{"compound": "clean TiN (100) facet", "system": "reaction Ru(tmm)(CO)3 → Ru(tmm)(CO)2* + CO* (Ru(tmm)(CO)3 = tricarbonyl(trimethylenemethane)ruthenium) at a full inhibitor layer of butylsilane (bound by SiH3(nBu) → SiC4H11* + ½ H2; 5.6 per nm²), less one molecule per cell,, 1.78 nm² cell", "method": "r²SCAN+rVV10", "remark": "an unconfirmed saddle", "Bader charge of the reacting Ti atom at the transition state [e]": 1.88, "Bader charge of the reacting Ru atom at the transition state [e]": 0.81, "Bader charge of the reacting C atom at the transition state [e]": 1.18}
{"compound": "clean (111) surface of copper", "system": "reaction [C5H4N]* + Ru(PhEt)(Et-chd) → [C5H4N]Ru(PhEt)* + Et-chd (Ru(PhEt)(Et-chd) = (1-ethyl-1,4-cyclohexadiene)(ethylbenzene)ruthenium) at a full inhibitor layer of pyridine (bound by pyridine → C5H4N* + ½ H2; 4.7 per nm²), 1.48 nm² cell, gas at 10 Pa", "method": "transition-state theory on optB88-vdW//r²SCAN+rVV10", "remark": "not checked against measurements; a surface atom is drawn up, over an unknown barrier; from a constrained structure, not a true saddle; with estimated vibrations", "Arrhenius activation energy of the reaction from the adsorbed state (250 °C) [eV]": 3.22, "log10 of the rate constant of the reaction from the adsorbed state in s⁻¹ (250 °C)": -15.1, "log10 of the reaction probability per collision (250 °C)": -26.6}
{"compound": "O-Mo(PhEt)(PhEt·H)*-modified a-SiO₂ (4.1 OH per square nanometre), the chemisorbed product of O-H* + Mo(PhEt)2 → O-Mo(PhEt)(PhEt·H)*", "system": "reaction Mo(PhEt)(PhEt·H)* + H2 → MoH(PhEt)(PhEt·H)* + H* (with that H on an atom that held the fragment, and then MoC16H22 leaves to the gas), 1.45 nm² cell", "method": "r²SCAN+rVV10", "remark": "not checked against measurements; one patch of a glass that a learned potential made; the precursor's own reaction is doubtful; the slab has a lower form", "reaction energy (from the separated reactants to the adsorbed products) [eV]": -0.13, "reaction energy (from the separated reactants to the separated products) [eV]": 1.26, "desorption energy of the gaseous product [eV]": 1.39}
{"compound": "clean (110) surface of tungsten", "system": "reaction Mo(CO)6 → Mo(CO)5* + CO* at a full inhibitor layer of (dimethylamino)dimethyl(octyl)silane (bound by SiMe2(nOct)(NMe2) → SiC11H26N* + CH3*; 1.3 per nm²), 1.48 nm² cell, gas at 10 Pa", "method": "transition-state theory on r²SCAN+rVV10", "remark": "not checked against measurements; from a constrained structure, not a true saddle; the inhibitors move aside, over an unknown barrier; the rate leaves out the wait in a deeper state, so may be far too fast; the top may be a constrained point on the way into the layer; with estimated vibrations", "Arrhenius activation energy of the reaction from the adsorbed state (250 °C) [eV]": 0.57, "log10 of the prefactor of the reaction from the adsorbed state in s⁻¹ (250 °C)": 12.1, "log10 of the rate constant of the reaction from the adsorbed state in s⁻¹ (250 °C)": 6.6, "log10 of the reverse rate constant in s⁻¹ (250 °C)": -20.0, "log10 of the reaction probability per collision (250 °C)": -4.5}
{"compound": "bare CoSi₂(111) slab with a Si-Co-Si top trilayer", "system": "reaction Hf(NMe2)4 → C8H23HfN4* + H* (by C-H scission; Hf(NMe2)4 = tetrakis(dimethylamido)hafnium) at a full inhibitor layer of butanethiol (bound by BuSH → C4H9S* + H*; 3.6 per nm²), 1.10 nm² cell", "method": "r²SCAN+rVV10", "remark": "not checked against measurements; a product has no bond to the surface, and might desorb", "reaction energy (from the separated reactants to the adsorbed products) [eV]": 0.70}
{"compound": "amorphous Si₃N₄ surface with 4.3 NH₂ nm⁻² and 4.3 NH nm⁻²", "system": "reaction [C2H4S2]H* + Ru(EtCp)2 → [C2H4S2]Ru(EtCp)* + EtCpH (Ru(EtCp)2 = bis(ethylcyclopentadienyl)ruthenium) at a full inhibitor layer of 1,2-ethanedithiol (bound by ethanedithiol + NH2* → C2H5S2* + NH3; 3.4 per nm²), less one molecule per cell,, 1.16 nm² cell", "method": "optB88-vdW//r²SCAN+rVV10", "remark": "not checked against measurements; a lower path may exist; its edge-sharing tetrahedra may be unusually reactive; one patch of a glass that a learned potential made; the reference layer relaxed to a lower form; the slab has a lower form", "transition-state energy (relative to the separated reactants) [eV]": 0.53, "activation barrier (from the adsorbed state) [eV]": 1.64}
{"compound": "a-HfO₂ (6.7 OH/nm²)", "system": "MoCl5 adsorbed on a full inhibitor layer of trimethoxy(propyl)silane (bound by Si(nPr)(OMe)3 + H* → SiC5H13O2* + CH4O; 2.5 per nm²), 1.19 nm² cell, gas at 10 Pa", "method": "transition-state theory on rev-vdW-DF2//r²SCAN+rVV10", "remark": "not checked against measurements; one patch of a glass that a learned potential made; with estimated vibrations", "log10 of the equilibrium fractional coverage by the intact molecule, ignoring reactions (400 °C)": -9.1}
{"compound": "a-MoO₃ with 4.1 OH/nm² (Mo native oxide model)", "system": "reaction [C2H3O2]* + Ru(tmm)(CO)3 → [C2H3O2]Ru(tmm)(CO)2* + CO (Ru(tmm)(CO)3 = tricarbonyl(trimethylenemethane)ruthenium) at a full inhibitor layer of acetic acid (bound by AcOH + OH* → C2H3O2* + H2O; 4.1 per nm²), 1.46 nm² cell, gas at 10 Pa", "method": "transition-state theory on HSE06-D3(BJ)//r²SCAN+rVV10", "remark": "not checked against measurements; a structure isn't fully relaxed; from a constrained structure, not a true saddle; one patch of a glass that a learned potential made; the reference layer relaxed to a lower form; with estimated vibrations", "log10 of the net rate per site in s⁻¹, ignoring competing reactions (150 °C)": -19.2, "log10 of the net rate per site in s⁻¹, ignoring competing reactions (250 °C)": -15.4, "log10 of the net rate per site in s⁻¹, ignoring competing reactions (350 °C)": -12.9}
{"compound": "AlN(0001), with NH2 on three in four of the top Al atoms and NH3 on the rest, carrying the product of N-H* + Ru(acac)3 → N-Ru(acac)2* + Hacac", "system": "H2 adsorbed, 1.00 nm² cell", "method": "HSE06-D3(BJ)//r²SCAN+rVV10", "remark": "not checked against measurements; the polar slab has an unscreened field; the precursor's own reaction is doubtful", "molecular adsorption energy (negative if bound) [eV]": -0.11}
{"compound": "clean c-TaN(100), distorted", "system": "inhibitor layer of bis(dimethylamino)dimethylsilane (bound by SiMe2(NMe2)2 → SiC4H12N* + C2H6N*), 1.54 nm² cell", "method": "r²SCAN+rVV10", "remark": "this method missed its lab check on layers' densities and losses; its electronic state is in doubt", "saturation coverage (until sites run out or further molecules gain over 0.7 eV less than the first) [molecules per nm²]": 1.3}
{"compound": "silicon (100)-(2×1) surface in which every dimer carries one NH₂ group and one hydrogen atom (NH₂ always on the same side of the row)", "system": "reaction Si-H* + Ru(tmm)(CO)3 → Si-Ru(CO)3(tmm·H)* (Ru(tmm)(CO)3 = tricarbonyl(trimethylenemethane)ruthenium) at a full inhibitor layer of butanethiol (bound by BuSH + NH2* → C4H9S* + NH3; 3.4 per nm²), 1.18 nm² cell, gas at 10 Pa", "method": "transition-state theory on optB88-vdW//r²SCAN+rVV10", "remark": "not checked against measurements; an unconfirmed saddle; with estimated vibrations", "Arrhenius activation energy of the reaction from the adsorbed state (250 °C) [eV]": 1.56, "log10 of the rate constant of the reaction from the adsorbed state in s⁻¹ (250 °C)": -2.7, "log10 of the reverse rate constant in s⁻¹ (250 °C)": 4.9, "log10 of the forward rate per site in s⁻¹, ignoring the reverse reaction (250 °C)": -11.3}
{"compound": "a-WO₃ surface (4.1 OH nm⁻²) representing the native oxide of tungsten", "system": "reaction C4H10O3P* + H2 → BuPO3H2 + H* at a full inhibitor layer of butylphosphonic acid (bound by BuPO3H2 + OH* → PC4H10O3* + H2O; 1.4 per nm²), 1.46 nm² cell", "method": "optB88-vdW//r²SCAN+rVV10", "remark": "r2SCAN+rVV10 missed its lab check on layers' densities and losses; one patch of a glass that a learned potential made", "reaction energy (from the separated reactants to the adsorbed products) [eV]": 1.37}
{"compound": "clean (0001) surface of ruthenium", "system": "trihydrido(trimethylamine)aluminium adsorbed on a full inhibitor layer of butanethiol (bound by BuSH → C4H9S* + ½ H2; 5.7 per nm²), less one molecule per cell,, 1.57 nm² cell", "method": "transition-state theory on rev-vdW-DF2//r²SCAN+rVV10", "remark": "not checked against measurements; with estimated vibrations", "log10 of the rate constant of molecular desorption in s⁻¹ (150 °C)": 12.5}
{"compound": "a-Al₂O₃ (7.2 OH/nm²)", "system": "reaction O-H* + ZnEt2 → O-ZnEt* + C2H6 (ZnEt2 = diethylzinc) at a full inhibitor layer of aniline (bound by aniline + OH* → C6H6N* + H2O; 4.5 per nm²), less one molecule per cell,, 1.11 nm² cell, gas at 10 Pa", "method": "transition-state theory on r²SCAN+rVV10", "remark": "not checked against measurements; crowded by its periodic images; one patch of a glass that a learned potential made; the slab has a lower form; with estimated vibrations", "log10 of the net rate per site in s⁻¹, ignoring competing reactions (150 °C)": -4.5, "log10 of the net rate per site in s⁻¹, ignoring competing reactions (250 °C)": -4.1, "log10 of the net rate per site in s⁻¹, ignoring competing reactions (350 °C)": -3.7}
{"compound": "Ru(0001) with one O per four surface atoms in hcp hollows (2×2) versus amorphous SiO₂ carrying 4.1 OH per square nanometre", "system": "initial uptake of methoxo(methyl)bis(methylcyclopentadienyl)hafnium with no inhibitor, precursor at 10 Pa", "method": "transition-state theory on rev-vdW-DF2//r²SCAN+rVV10 (no better than guessing on published processes)", "remark": "this method missed its lab check on sticking probabilities; first steps on ideal surfaces, not a film's selectivity; one patch of a glass that a learned potential made; the reference surface relaxed to a lower form; the slab has a lower form; this approach missed its lab check on selectivity", "log10 of the uptake rate on O-covered Ru over that on SiO2 (150 °C)": 0.1, "log10 of the uptake rate on O-covered Ru over that on SiO2 (250 °C)": 0.9}
{"compound": "clean (110) surface of molybdenum", "system": "reaction [C6H5N]H* + Ta(NtBu)(NMe2)3 → [C6H5N]Ta(NtBu)(NMe2)2* + HNMe2 (Ta(NtBu)(NMe2)3 = (tert-butylimido)tris(dimethylamido)tantalum) at a full inhibitor layer of aniline (bound by aniline → C6H6N* + ½ H2; 2.6 per nm²), 1.54 nm² cell, gas at 10 Pa", "method": "transition-state theory on rev-vdW-DF2//r²SCAN+rVV10", "remark": "not checked against measurements; with estimated vibrations", "log10 of the net rate per site in s⁻¹, ignoring competing reactions (150 °C)": -14.4, "log10 of the net rate per site in s⁻¹, ignoring competing reactions (250 °C)": -12.9, "log10 of the net rate per site in s⁻¹, ignoring competing reactions (350 °C)": -11.8}